- Pb3Se2Sn2Te3 in I4mm, tetragonal, uniaxial [110] strain of -3%: DFT (PBE) lattice constant a 4.440 angstrom, length of lattice vector c 32.44 angstrom, mass density 7.275 g/cm3, mean nearest-neighbour distance 3.015 angstrom, distance from tin to the closest atom in its first coordination shell 3.026 angstrom, maximum distance from Sn to its first-shell neighbors 3.444 angstrom
- CsF5MnRb2 in P4/mbm, tetragonal: PBE+U lattice constant a 7.665 angstrom, length of lattice vector c 6.732 angstrom
- CdCl6Hf in R-3m, rhombohedral: rev-vdW-DF2 (remark: doubtful) lattice constant a 12.07 angstrom
- tetragonal silver metaniobate, (001) biaxial strain, ε = -2%: DFT (PBEsol) lattice constant a 5.385 angstrom, length of lattice vector c 3.989 angstrom, mass density 7.142 g/cm3, mean nearest-neighbour distance 2.068 angstrom, distance from oxygen to the closest atom in its first coordination shell 1.966 angstrom, maximum distance from O to its first-shell neighbors 1.995 angstrom; vs experimental value: unstrained AgNbO3 (perovskite type): density 6.782 g/cm³ (X-ray cell volume); unstrained AgNbO3 (tetragonal P4/mbm): a = 5.582, c = 3.959 Å (733 K)